| compound | space group | functional | density of states within about 0.2 eV of the Fermi energy [states/eV per atom] | Drude ħω_p (rms average over x, y and z) [eV] | free-carrier plasma energy in the ab plane [eV] | c-axis unscreened plasma energy [eV] | orientation-averaged ρλ product [10⁻¹⁶ Ω m²] | product of resistivity and electron mean free path in the ab plane [10⁻¹⁶ Ω m²] |
|---|---|---|---|---|---|---|---|---|
| LaAg2Sn2 | I4/mmm | r2SCAN | 0.253 | 3.907 | 4.116 | 3.451 | 25.84 | 25.00 |